Simulation summary

1. C2ONSF (Pca2_1): r²SCAN+D4 magnitude of the lattice energy 50.9 kJ mol⁻¹
2. C4H6O3N2 (P2_12_12_1): r²SCAN+D4 magnitude of the lattice energy 128.8 kJ mol⁻¹
3. C4H2ON3ClF6 (P-1): r²SCAN+D4 magnitude of the lattice energy 98.1 kJ mol⁻¹
4. C4HN5 (P2_1/c): r²SCAN+D4 magnitude of the lattice energy 105.0 kJ mol⁻¹
5. C12N2Br2F8 (P21/c): r²SCAN+D4 magnitude of the lattice energy 136.7 kJ mol⁻¹